Sr2Zn4AlGaGe2 (space group Amm2, No. 38) by r2SCAN+SOC → ΔH_f -0.42 eV/atom
cubic double perovskite strontium aluminum niobate by r2SCAN → ΔH_f -3.35 eV/atom
Ti4Bi2SbAs5 (space group Pm) by HSE06 → ΔH_f -0.47 eV/atom
Ti4CN3 (space group R-3m) by vdW-DF3-opt2 → ΔH_f -1.74 eV/atom
ScAsS3Se (space group P1) by r2SCAN+D3(BJ) (remark: doubtful: it includes the strain energy of another functional's geometry) → ΔH_f -0.83 eV/atom
LuSi2NbO8 (space group I-4m2, No. 119) by PBEsol → ΔH_f -3.01 eV/atom
NbWGe (space group P-62m, No. 189) by HSE06 (remark: doubtful: it includes the strain energy of another functional's geometry) → ΔH_f -0.26 eV/atom
K4Pd2SO5 (space group Cm, No. 8) by PBEsol → ΔH_f -0.85 eV/atom
TaVNbRu (space group Imma, No. 74) by PET-OMAD-S (machine-learned potential) → ΔH_f -0.18 eV/atom
SnHfO3 (space group R3m, No. 160) by LDA → ΔH_f -2.89 eV/atom
BeHgZn2S4 (space group I-42m, No. 121) by r2SCAN → ΔH_f -0.85 eV/atom
Ti6Nb2MoNi3 (space group Cmmm, No. 65) by r2SCAN+rVV10 → ΔH_f -0.18 eV/atom